compound  system  functional  remark  ΔE_des of the etch product [eV]
fluorinated monoclinic ZrO2(-111) surface at a F coverage of 18.0 nm⁻²  reaction Zr(acnac)* + 3 F* → Zr vacancy + ZrF3(acnac)(g) (acnac = 4-iminopent-2-en-2-olate) at a top Zr atom (originally bonded to 6 F; already out on the surface, 6.4 Å from its lattice site), reconstructed surface, 1.33 nm² cell  rev-vdW-DF2//r2SCAN+rVV10  not checked against measurements; includes a rearrangement of the surface; the surface has many rebuilt forms, and lower ones may exist; the surface is metastable, as it has a lower form  2.68
alpha-AlF3(11-20)  reaction Al(HCOO)3* → Al vacancy + Al(HCOO)3(g) at a top Al atom (originally bonded to 5 F), 1.39 nm² surface cell  rev-vdW-DF2//r2SCAN+rVV10  not checked against measurements; a state may be metastable  5.30
fluorinated α-Al2O3(0001), with 10.2 F per nm²  reaction Al(CH3CN)2* + 3 F* → Al vacancy + AlF3(CH3CN)2(g) at a top Al atom (originally bonded to 3 F and 3 O), in a rebuilt form of the surface, 1.37 nm² cell  RPBE//r2SCAN+rVV10  not checked against measurements; a state may be metastable; the surface has many rebuilt forms, and lower ones may exist  2.99
chlorinated m-HfO2(-111) with 9.2 Cl/nm²  reaction Hf(OH)3* + Cl* → Hf vacancy + HfCl(OH)3(g) at a top Hf atom (originally bonded to 4 O and 3 Cl), 1.31 nm² surface cell  ωB97M-V//r2SCAN+rVV10  not checked against measurements; a state may be metastable; includes the strain of a crowded layer; may include a rearrangement of the surface  4.02
CuCl (110)  reaction Cu(dmpe)* + Cl* → Cu vacancy + CuCl(dmpe)(g) (dmpe = 1,2-bis(dimethylphosphino)ethane) at a top Cu atom (originally bonded to 3 Cl), 1.60 nm² surface cell  RPBE//r2SCAN+rVV10  not checked against measurements; the whole slab distorted, so it may not be the real surface  0.10
Ga2O3(010) (β phase, bare surface)  reaction GaCl3(N2H4)2* + 3 H* (on O) → Ga vacancy holding 3 H + GaCl3(N2H4)2(g) at a top Ga atom (originally bonded to 3 O), 1.37 nm² surface cell  RPBE//r2SCAN+rVV10  not checked against measurements; a state may be metastable; the surface is metastable, as it has a lower form  0.87
LiF(100)  reaction Li(PEt3)* + F* → Li vacancy + LiF(PEt3)(g) at a top Li atom (originally bonded to 5 F), 1.18 nm² cell  r2SCAN+rVV10  not checked against measurements  3.94
CdF2 (111)  reaction Cd(NMe2)* + F* → Cd vacancy + CdF(NMe2)(g) at a top Cd atom (originally bonded to 7 F), 1.50 nm² surface cell  RPBE//r2SCAN+rVV10  not checked against measurements; a state may be metastable  1.59
CoCl2(10-14) + 1 CoCl2 unit  reaction Co(acac)2* → Co(acac)2(g) at the added Co atom (originally bonded to 4 Cl), 1.49 nm² surface cell  r2SCAN+rVV10  not checked against measurements; another spin state is close in energy  1.52
SnF4 (001)  reaction Sn(CO)* + 4 F* → Sn vacancy + SnF4(CO)(g) at a top Sn atom (originally bonded to 6 F), 1.65 nm² surface cell  HSE06-D3(BJ)//r2SCAN+rVV10  not checked against measurements; a state may be metastable  3.32
(100) surface of δ-ZnCl2  reaction Zn(OH)* + Cl* → Zn vacancy + ZnCl(OH)(g) at a top Zn atom (originally bonded to 4 Cl), 1.82 nm² surface cell  r2SCAN+rVV10  not checked against measurements  3.16
GaF3 (01-12) facet at its site of sixfold coordination  reaction Ga(C2H5)3* → Ga vacancy + Ga(C2H5)3(g) at a top Ga atom (originally bonded to 6 F), 2.01 nm² surface cell  HSE06-D3(BJ)//r2SCAN+rVV10  not checked against measurements; a state may be metastable  2.85
HfF4(-111)  reaction Hf(Me2amd)2* + 2 F* → Hf vacancy + HfF2(Me2amd)2(g) (Me2amd = N,N'-dimethylacetamidinate) at a top Hf atom (originally bonded to 6 F), 1.78 nm² cell  RPBE//r2SCAN+rVV10  not checked against measurements  0.83
CaF2 (111)  reaction Ca(OCH3)* + F* → Ca vacancy + CaF(OCH3)(g) at a top Ca atom (originally bonded to 7 F), 1.52 nm² surface cell  r2SCAN+rVV10  not checked against measurements  6.39
NiCl2(10-14) + 1 NiCl2 unit  reaction Ni(NMe2)2* → Ni(NMe2)2(g) at the added Ni atom (originally bonded to 4 Cl), 1.44 nm² surface cell  r2SCAN+rVV10  not checked against measurements; its electronic state is in doubt  2.39
InF3(01-12)  reaction In(NMe3)2* + 3 F* → In vacancy + InF3(NMe3)2(g) at a top In atom (originally bonded to 6 F), 1.17 nm² cell  HSE06-D3(BJ)//r2SCAN+rVV10  not checked against measurements; a state may be metastable  2.65